Simulation summary

Within MS0, Ca₄HgPd₄Zn (space group #12) is found to have a density of states within about 0.2 eV of the Fermi level of 0.411 states/eV per atom.
Within r2SCAN-L, AlGa₂Mo₃Sb₃ (space group #42) (-2.4% (100) biaxial strain) is found to have a density of states within about 0.2 eV of the Fermi level of 0.113 states/eV per atom.
Within OFR2, CaLaPdAu (space group Amm2) is found to have a density of states within about 0.2 eV of the Fermi level of 0.672 states/eV per atom and a mean Fermi velocity of 4.202 10⁵ m/s.
Within HSEsol, AlYPd2 (space group P4/mmm) (remark: doubtful) is found to have a density of states within about 0.2 eV of the Fermi level of 0.367 states/eV per atom and a mean Fermi velocity of 7.107 10⁵ m/s.
Within HSE06, CaF₆LiZn (space group #149) (remark: doubtful: a missing or small moment may come from starting with too little spin, or none) is found to have a density of states within about 0.2 eV of the Fermi level of 0.911 states/eV per atom.
Within TASK, CrIrTa₂ (space group #123) is found to have a density of states within about 0.2 eV of the Fermi level of 0.614 states/eV per atom and a mean Fermi velocity of 4.216 10⁵ m/s.
Ge3Te4 (space group R-3m) was studied in r2SCAN+SOC (remark: doubtful), where its density of states within about 0.2 eV of the Fermi level equals 0.494 states/eV per atom.
RuB2 (space group Pmmn) (+1% biaxial strain in the (010) plane) was studied in HSE06, where its density of states within about 0.2 eV of the Fermi level equals 0.129 states/eV per atom.
Within r2SCAN, Mo2Cu (space group I4/mmm) is found to have a density of states within about 0.2 eV of the Fermi level of 1.025 states/eV per atom, a mean Fermi velocity of 2.815 10⁵ m/s, a Drude plasma energy (mean over directions) of 4.850 eV, a Drude plasma energy (in the basal plane) of 4.910 eV, a Drude plasma energy (along c) of 4.727 eV and a resistivity times mean free path, ρλ (mean over directions) of 7.998 10⁻¹⁶ Ω m².
HfPdTaTi (space group #99) was studied in AM05+SOC, where its density of states within about 0.2 eV of the Fermi level equals 0.874 states/eV per atom and its mean Fermi velocity equals 3.737 10⁵ m/s.
Within LDA, In3AlN3Sb (space group Cm) is found to have a density of states within about 0.2 eV of the Fermi level of 0.055 states/eV per atom.
AlCaPdSi₂ (space group #119) (+2.4% (100) biaxial strain) was studied in r2SCAN, where its density of states within about 0.2 eV of the Fermi level equals 0.206 states/eV per atom, its energy relative to the unstrained cell equals 12.69 meV/atom and its mean in-plane stress, positive in tension equals 4.664 GPa.